{"compound": "V4Al3", "space_group": "I4/mmm", "method": "r²SCAN", "average volume per atom [A^3/atom]": 14.2}
{"compound": "MnCu4", "space_group": "I4/m", "method": "r²SCAN", "volume scaling exponent of the magnetic moment": 0.37, "bulk modulus [GPa]": 143}
{"compound": "ZnSnAsP", "space_group": "I212121, #24", "method": "GW (G0W0@r2SCAN)", "computed min. direct gap [eV]": 1.14, "quasiparticle renormalization factor Z at the VBM": 0.75, "quasiparticle weight at the conduction band minimum": 0.76, "computed E_gap with SO coupling [eV]": 1.08, "computed Eg^dir (with SOC) [eV]": 1.08}
{"compound": "Mg8Sn2Si", "space_group": "C2/m", "method": "r²SCAN", "spectral position of the reflectivity minimum [nm]": 650, "R at the reflectance dip [%]": 58}
{"compound": "Ho3Ir2Ge3", "space_group": "Cmcm, #63", "method": "r²SCAN", "elastic constant C11 [GPa]": 219, "elastic constant C12 [GPa]": 79.7, "elastic constant C13 [GPa]": 91.8, "elastic constant C22 [GPa]": 197, "elastic constant C23 [GPa]": 75.3, "elastic constant C33 [GPa]": 183}
{"compound": "YTe2Se", "space_group": "Cmcm, #63", "method": "r2SCAN+rVV10", "average QTAIM charge of Y [e]": 1.92, "average QTAIM charge of Te [e]": -0.29, "average QTAIM charge of Se [e]": -1.34}
{"compound": "Mg3Rh4Zn", "space_group": "R-3m", "method": "r²SCAN", "unscreened intraband plasma energy [eV]": 6.21, "minimum unscreened ħω_p over polarizations [eV]": 6.02, "position of the lowest plasmon resonance [eV]": 15.55, "quasi-static Q_LSPR (−ε1/ε2) at 633 nm": 0.44, "solar absorptance of an opaque sample [%]": 32, "fraction of daylight transmitted by a 10-nm-thick film [%]": 38}
{"compound": "BaMgZn2Br8", "space_group": "P-3", "method": "r2SCAN+rVV10", "average electron effective mass [mₑ]": 0.32}
{"compound": "YFe6Ge6", "space_group": "Cmcm, #63", "method": "r²SCAN", "DOS at EF [per eV per atom]": 0.35}
{"compound": "TaVPt6", "space_group": "P4/mmm, #123", "method": "r²SCAN", "real dielectric function ε1(633 nm)": 17, "imaginary permittivity ε″ at 633 nm": 34}
{"compound": "Mg3InGa8", "space_group": "P3m1, #156", "method": "r²SCAN", "energy width ΔE of the hyperbolic window [eV]": 0.00, "average interband ε₂ between 800 and 2500 nm": 109}
{"compound": "C6H12CaO14P2", "space_group": "P-1, #2", "method": "HSE", "computed min. direct gap [eV]": 4.79, "computed E_gap with SO coupling [eV]": 4.74}